DFT results

Task: estimate the GLLB-SC result for Ca2OF2 [Cmmm] (at 1.5 GPa).
Answer: effective mass of electrons 0.67 m_0

Q: What does DFT-PBE give for TiSiC2 [P-4m2]?
A: The effective mass of electrons is 0.51 m_0.

Task: estimate the DFT (LDA) result for BaAl2HfO6 [R32].
Answer: effective mass of electrons 0.52 m_0

Q: What does mBJ give for TiSi4C5 [R3m] (+2% biaxial strain in the (0001) plane)?
A: The effective mass of electrons is 0.75 m_0.

Task: estimate the AM05 result for HfGeSi2O8 [Imm2] (ε_biax = +2% in the (001) plane, all other strains zero).
Answer: effective mass of electrons 0.35 m_0

Task: estimate the DFT-PBEsol result for LuAl3O6 [R3].
Answer: effective mass of electrons 0.37 m_0

Task: estimate the GLLB-SC result for ordered Hg0.25Cd0.75S [P3m1] (in the HgZn3S4 lattice).
Answer: effective mass of electrons 0.15 m_0

Q: What does DFT-r2SCAN give for CaVAsO6 [Cm] (+1% biaxial strain in the (001) plane) (remark: doubtful)?
A: The effective mass of electrons is 4.78 m_0.

Q: What does mBJ give for Al3PAs2 [P3m1] (on the lattice of Ga3PAs2)?
A: The effective mass of electrons is 0.36 m_0.

Task: estimate the DFT-PBE result for ScLuO3 [R3].
Answer: effective mass of electrons 4.32 m_0

Task: estimate the DFT (LDA) result for Y6InGaN8 [C2/m] (remark: doubtful).
Answer: effective mass of electrons 0.32 m_0

Q: What does DFT-PBEsol give for defect chalcopyrite zinc gallium sulfide ((001) in-plane biaxial strain of -1%)?
A: The effective mass of electrons is 0.21 m_0.

Q: What does DFT-PBE give for a 2D sheet of WSeTe (-2% in-plane biaxial strain)?
A: The effective mass of electrons is 0.53 m_0.

Q: What does SCAN give for MgTiO3 [P4mm] (at 5 GPa) (remark: doubtful)?
A: The effective mass of electrons is 0.92 m_0.

Task: estimate the DFT-PBEsol result for ordered Cd0.5Mg0.5Te [P3m1] ((0001) in-plane biaxial strain of +0.8%).
Answer: effective mass of electrons 0.11 m_0

Task: estimate the DFT-PBE result for Bi3AsO7 [P-1].
Answer: effective mass of electrons 0.95 m_0

Q: What does WC give for ordered MoSe0.25Te1.75 [Pm] ((001) in-plane biaxial strain of +3%)?
A: The effective mass of electrons is 0.75 m_0.

Q: What does DFT-r2SCAN give for LaYAl2O6 [I-42m] (+1.6% uniaxial deformation along [100])?
A: The effective mass of electrons is 0.64 m_0.

Task: estimate the DFT (LDA) result for ZrCl4 [P2/c] (-2% uniaxial strain along [100]) (remark: doubtful).
Answer: effective mass of electrons 2.99 m_0

Q: What does DFT-PBE give for KAs4O6I [P6/mmm] (+1% biaxial strain in the (0001) plane)?
A: The effective mass of electrons is 0.37 m_0.

Q: What does DFT (LDA) give for SnSiO4 [C2221]?
A: The effective mass of electrons is 0.48 m_0.

Task: estimate the DFT-PBE result for CdSnO3 (cadmium metastannate) [R32].
Answer: effective mass of electrons 0.14 m_0

Q: What does DFT-PBEsol give for BaSrTi2O6 [Pmm2] (+2.25% uniaxial strain along [100])?
A: The effective mass of electrons is 0.58 m_0.

Task: estimate the PBEsol+D3(BJ)-ATM result for fluorite thorium(IV) oxide (ε_biax = +2% in the (001) plane, all other strains zero) (remark: doubtful).
Answer: effective mass of electrons 1.49 m_0